Computed values

According to DFT (r2SCAN), MoPt3 (C2/m) has a shear elastic modulus of 124 GPa and an E-modulus of 325 GPa.

At the DFT (r2SCAN) level, Hf2Zr2NbC4N (C2/m, #12) shows a shear elastic modulus of 197 GPa and an E-modulus of 471 GPa.

At the DFT (PBEsol) level, Sc4ZrN5 (I4/mmm) shows a shear elastic modulus of 173 GPa and an E-modulus of 414 GPa.

According to DFT (r2SCAN), Li5Ta6Se12 (Pnnm) has a shear elastic modulus of 48 GPa and an E-modulus of 117 GPa.

According to DFT (r2SCAN), ErNi2Al (P63/mmc, #194) has a shear elastic modulus of 49 GPa and an E-modulus of 128 GPa.

At the DFT (r2SCAN) level, TaMnAl (Cmcm, #63) shows a shear elastic modulus of 114 GPa and an E-modulus of 271 GPa.

According to DFT (r2SCAN), YGeTe3 (P-31m) has a shear elastic modulus of 11 GPa and an E-modulus of 26 GPa.

At the r2SCAN+rVV10 level, AgAuSc2O4 (P2/m, #10) shows a shear elastic modulus of 43 GPa and an E-modulus of 117 GPa.

At the DFT (r2SCAN) level, Ni2Zn3Sn2 (P63/mmc, #194) shows a shear elastic modulus of 32 GPa and an E-modulus of 87 GPa.

According to DFT (r2SCAN), TiTaMo4 (P4/mmm, #123) has a shear elastic modulus of 103 GPa and an E-modulus of 269 GPa.

At the DFT (r2SCAN) level, WMnIr6 (P-6m2, #187) shows a shear elastic modulus of 178 GPa and an E-modulus of 453 GPa.

According to DFT (r2SCAN), Ca2SiSe4 (Pnma) has a shear elastic modulus of 17 GPa and an E-modulus of 44 GPa.

According to r2SCAN+rVV10, TiTaTe4 (P2/m, #10) has a shear elastic modulus of 23 GPa and an E-modulus of 56 GPa.

According to r2SCAN+rVV10, Sc3Zr6Ga2Ge6Te (P-4m2, #115) has a shear elastic modulus of 63 GPa and an E-modulus of 156 GPa.

At the DFT (r2SCAN) level, Pt5Au3Al (C2/m, #12) shows a shear elastic modulus of 34 GPa and an E-modulus of 97 GPa.

According to r2SCAN+U, CoVO3 (P-1) has a shear elastic modulus of 76 GPa and an E-modulus of 200 GPa.

At the DFT (r2SCAN) level, Fe8Co16Sn7B (Fm-3m, #225) shows a shear elastic modulus of 86 GPa and an E-modulus of 224 GPa.

According to r2SCAN+rVV10, NaSr2Mg2O2F5 (I4/mmm, #139) has a shear elastic modulus of 58 GPa and an E-modulus of 144 GPa.

According to DFT (r2SCAN), La2YPt2 (R-3, #148) has a shear elastic modulus of 16 GPa and an E-modulus of 44 GPa.

At the r2SCAN+rVV10 level, Li2CdSnSe4 (I-42m, #121) shows a shear elastic modulus of 14 GPa and an E-modulus of 38 GPa.

According to r2SCAN+rVV10, Ga2TeSe (P63mc) has a shear elastic modulus of 18 GPa and an E-modulus of 44 GPa.

At the DFT (r2SCAN) level, SnAs2O7 (C2, #5) shows a shear elastic modulus of 48 GPa and an E-modulus of 123 GPa.

At the r2SCAN+rVV10 level, FeSe2 (Pbca) shows a shear elastic modulus of 106 GPa and an E-modulus of 250 GPa.

According to DFT (r2SCAN), NaZnIn2(PO4)3 (C2/c, #15) has a shear elastic modulus of 44 GPa and an E-modulus of 113 GPa.